Computed values

formula  space group  system  functional  result
CoNiSi  Pnma  Mo substituting for Co, 12.5% Mo  WC  average DOS within approximately ±0.4 eV of the Fermi level 0.843 states/eV per atom
monoclinic Ni$_{3}$TlO$_{6}$  C2/m, no. 12  (010) face, film thickness 12.7 Å  DFT-PBEsol  average DOS within approximately ±0.2 eV of the Fermi level 0.439 states/eV per atom; spin polarization near the Fermi level -33.10 %; largest local magnetic moment (spin contribution) 0.578 μ_B